{"formula": "hafnium oxide", "sg": "Pca2_1, orthorhombic", "case": "V_{O}–Y_{Hf} center, charge 0, spin 1/2, on the O site with 3 Hf at a mean 2.10 Å, about C1 symmetry, nucleus: O with 3 Hf at 2.07 to 2.16 Å and 1 Y at 3.01 Å, 4.76 Å from the atom with the most spin", "xc": "PBEsol on HSE06 geometries", "remark": "the electron may be partly the host's own; the sign means little, as η is near 1", "nuclear quadrupole coupling constant of ¹⁷O [MHz]": 1.14}
{"formula": "HZO", "sg": "Pc, monoclinic", "case": "Mg_{Hf}–F_{O} center, polar orthorhombic phase, Hf and Zr in alternate (001) planes, charge 0, spin 1/2, on the O site with 1 Hf and 2 Zr at a mean 2.11 Å, about C1 symmetry, nucleus: O with 2 Zr at 2.05 to 2.15 Å and 1 Hf at 2.13 Å, 2.78 Å from the atom with the most spin", "xc": "r²SCAN on HSE06 geometries", "remark": "this charge is never the stable one", "nuclear quadrupole coupling constant of ¹⁷O [MHz]": 2.03, "N↑ − N↓ in the atom's Voronoi cell [electrons]": 0.023}
{"formula": "corundum (alumina)", "case": "Cl_{O}–Ca_{Al} center, charge +1, spin 1/2, about C1 symmetry, nucleus: O with 4 Al at 1.84 to 1.98 Å, 2.76 Å from the atom with the most spin", "xc": "r²SCAN on HSE06 geometries", "nuclear quadrupole coupling constant of ¹⁷O [MHz]": 2.04, "N↑ − N↓ in the atom's Voronoi cell [electrons]": 0.030}
{"formula": "monoclinic zirconia", "case": "Pt_{Zr} center, charge +2, spin 1, about C1 symmetry, nucleus: O with 3 Zr at 2.05 to 2.20 Å, 2.76 Å from the atom with the most spin", "xc": "DFT-HSE06", "remark": "a lower, rearranged state exists; the sign means little, as η is near 1", "nuclear quadrupole coupling constant of ¹⁷O [MHz]": 1.18, "electric field gradient asymmetry parameter": 0.99}
{"formula": "zircon-type hafnium silicate", "case": "Cu_{Hf} center, charge -2, spin 1/2, about C2v symmetry, nucleus: O with 1 Si at 1.63 Å and 2 Hf at 2.10 to 2.31 Å, 4.52 Å from the atom with the most spin, mean of 2 alike", "xc": "r²SCAN on HSE06 geometries", "nuclear quadrupole coupling constant of ¹⁷O [MHz]": -2.79, "N↑ − N↓ in the atom's Voronoi cell [electrons]": 0.005}
{"formula": "ZrSiO4", "sg": "I41/amd", "case": "F on O's site next to a vacancy of O, charge -2, spin 1/2, about Cs symmetry, nucleus: O with 1 Si at 1.62 Å and 2 Zr at 2.13 to 2.26 Å, 3.88 Å from the atom with the most spin, mean of 2 alike", "xc": "DD-PBE0 on HSE06 geometries", "remark": "the sign means little, as η is near 1", "nuclear quadrupole coupling constant of ¹⁷O [MHz]": -2.56}